Q: What does r²SCAN+rVV10 give for the reaction Ga(CH3)2* → GaCH3* + CH3* (decomposition of an adsorbed fragment; the group's CH3 moves to a surface Ge atom that is three or more bonds from its site, and its Ga atom bonds to a surface Ge atom that is two bonds from its site) at the two atoms of one dimer (Ge-Ga(CH3)2 and Ge-CH3) on clean Ge(001)-(2×1) apart from the reaction site (2.56 nm² slab cell) (remark: not checked against measurements)?
A: The reaction energy ΔE is -0.32 eV and the energy of reaction to the product, lowest-energy site found is -0.78 eV.

Task: estimate the LAK on r²SCAN geometries result for a metal with a share of the trapped electrons at an O vacancy (charge 0) in amorphous In-Ga-Zn oxide (In:Ga:Zn = 5:1:3) (remark: such values missed their lab check, which had only other elements; a learned potential made the glass; some sites may ionize in a larger cell; some sites aren't minima in HSE06).
Answer: mean absolute ¹¹⁵In NQCC (C_Q) for 22 sites occupied by In 209 MHz, minimum magnitude of the ¹¹⁵In quadrupolar coupling constant C_Q over 22 In sites 92 MHz, upper end of the range of ¹¹⁵In C_Q magnitudes at 22 indium sites 387 MHz, ¹¹⁵In C_Q magnitude std. dev. (1σ, 22 In sites) 73 MHz and ¹¹⁵In C_Q magnitude (mean of the 9 sites with 4 O neighbors) 217 MHz

Task: estimate the PBEsol on HSE06 geometries result for a nearest-neighbor N_C–Si_C pair in 4H-SiC (P63mc) (4H polytype, charge 0, spin 1/2, on the hexagonal site of C and the quasi-cubic site of C, about Cs symmetry, nucleus: Si with 3 C at 1.87 to 1.90 Å and 1 N at 1.88 Å, 2.78 Å from the atom with the most spin) (remark: this charge is never the stable one; the isotropic part lacks core polarization).
Answer: ²⁹Si a_iso -14.2 MHz and b(²⁹Si) (A∥ = a + 2b) -6.13 MHz

Q: What does harmonic transition-state theory on r²SCAN+rVV10//rev-vdW-DF2 give for the reaction Sc(Me-amd)3* → Sc(CH3NC(CH3)NCH2)(Me-amd)2* + H* on Al/Sc-terminated Al3Sc(111) precovered with 2.0 Me-amd per nm² (2.03 nm² cell, Me-amd: N,N'-dimethylacetamidinate) (remark: the same calculation in rev-vdW-DF2 missed its lab check on clean surfaces' barriers; the layer rearranges into a higher form than its reference, and a lower one may exist; may be too fast, as any rise to the separated fragments isn't counted)?
A: The lg(k_fwd/s⁻¹) at 200 °C is -2.1, the lg(k_fwd/s⁻¹) at 300 °C is -0.2 and the lg(k_fwd/s⁻¹) at 400 °C is 1.1.

Q: What does DD-PBE0 on HSE06 geometries give for a nearest-neighbor Mn_Ga–Sc_Ga pair in hexagonal GaN (charge -1, spin 5/2, about Cs symmetry, nucleus: Ga with 4 N at 1.91 to 1.96 Å, 3.21 Å from the atom with the most spin, mean of 4 alike)?
A: The ⁶⁹Ga nuclear quadrupole coupling eQV_zz/h is -11.1 MHz and the net unpaired spin inside the atomic Voronoi polyhedron is 0.009 electrons.

Task: estimate the HSE06 on r²SCAN geometries result for P-site Se in the core of the 30° P-core Shockley partial in InP (F-43m) (Burgers vector 1/6⟨112⟩, line along ⟨110⟩, glide plane (111), core structure: glide set, with its core atoms paired along the line, one defect per 16.7 Å of line) (remark: not checked against measurements; includes the potential of a charged line, which depends on the cell).
Answer: +1/-1 charge-state transition energy at the dislocation core, referenced to the bulk valence band edge 0.74 eV

Task: estimate the PBEsol on rescaled r²SCAN geometries result for the substitutional-interstitial Cu-O pair (Cu on the Ru site) in Ru (P63/mmc) (96-site cell, d_pair = 3.10 Å, 2 host neighbors in common, CN(O–Ru) = 4) (remark: not checked against measurements; the interaction reaches far, so further shells and periodic images may matter).
Answer: binding energy (positive for attraction) 0.135 eV

Task: estimate the DFT (PBEsol) result for the band of the Si-O stretch of O bonded to Mo and Si (mixed with the Mo-O stretch of O bonded to Mo and Si; one mode per cell) at the reacting site after the step O-Mo(NMe2)3* → O-MoH(NMe2)2* + MeN=CH2 (earlier: Mo(NMe2)4 binds at O-H and loses NMe2 as HNMe2) on α-cristobalite SiO2(101) with 4.9 single silanols per nm² (1.6 nm² cell) (remark: the product may have lower forms).
Answer: mean bond length ⟨r⟩ of the stretching bonds 1.622 Å

Q: What does r²SCAN molecular dynamics give for the recoil ejection of HfCl from the surface of amorphous HfO2 with 6.7 OH per 100 Å², then with 1.7 OH per 100 Å² replaced by Cl (single trajectory, E_recoil = 13.71 eV, HfCl with its bridging ligands kicked collectively along the outward normal, 6 Hf–O + 1 Cl–Hf bonds to the surface, Hf depth 3.57 Å below the top atom, cell area 1.19 nm², 0 K) (remark: may be off, as the trajectory didn't conserve energy well; a learned potential made the glass)?
A: The ejection angle from the surface normal as the HfCl(OH)3 clears the surface is 23 degrees, the translational kinetic energy of HfCl(OH)3 parallel to the surface at the moment of escape is 0.20 eV, the rotational and vibrational kinetic energy of HfCl(OH)3 on leaving the surface is 1.33 eV, the slab kinetic energy at the moment of HfCl(OH)3 escape is 1.62 eV and the maximum atomic displacement in the slab as the HfCl(OH)3 clears the surface is 3.72 Å.

Task: estimate the HISS result for hydrogen at an interstitial site near the junction of orthorhombic-phase Hf0.5Zr0.5O2(100) and amorphous Al2O3 (3.6 Å into the amorphous Al2O3 from interface 1, bonded to 1 O at charge +1, bonded to 2 Al at charge -1, Fermi level at the VBM of orthorhombic Hf0.5Zr0.5O2, against H2 molecules) (remark: one site in one model; not checked against measurements).
Answer: defect formation energy in charge state 0 2.61 eV and defect formation energy in charge state -1 5.71 eV

Q: What does r2SCAN meta-GGA give for N_i migration in V2AlC (P63/mmc) (remark: not checked against measurements)?
A: The 3D migration energy barrier Em without zero-point correction is 3.90 eV and the zero-point-corrected energy barrier to three-dimensional migration is 3.90 eV.

Task: estimate the PW6B95-D3(BJ)//ωB97X-D3(BJ) result for the reaction of Pt(CH3O)Cl(CO)2 with CH3OH to form Pt(CH3O)2(CO)2 and HCl in the gas phase (remark: the same calculation in ωB97M-V missed its lab check on transition metals' reaction enthalpies).
Answer: H(products) − H(reactants) at 298 K 81.8 kJ/mol